r2SCAN meta-GGA predicts that LaO₆RuSr₂ in P1̄ (remark: not the ground state) has a formation energy from the elements of -2.62 eV/atom.
HSE06 hybrid DFT gives CGe₂Pb₂Ta in I4̄m2 (remark: without LO-TO splitting) a highest phonon wavenumber at q = 0 (without LO–TO splitting) of 519 cm-1.
r2SCAN+SOC gives AlAs₃Ga₄N₂ in R3m (lattice parameters set to Ga₄AlN₂P₃ values) an electronic density of states near the Fermi level (within about 0.2 eV) of 0.079 states/eV per atom.
PBEsol on HSE06 bands + SOC gives InAl3N4 in P3m1 (+2.4% biaxial strain in the (0001) plane) a 300 K electron mobility averaged over x, y and z of 536.7 cm²/(V s), a μn (∥ strain plane, avg., 300 K) of 594.1 cm²/(V s), an out-of-plane electron mobility at 300 K under in-plane strain of 421.8 cm²/(V s), a directionally averaged hole mobility at 300 K of 22.25 cm²/(V s), a μp (∥ strained plane, avg., 300 K) of 33.35 cm²/(V s) and a mobility of holes along the normal to the strained plane at T = 300 K of 0.040 cm²/(V s).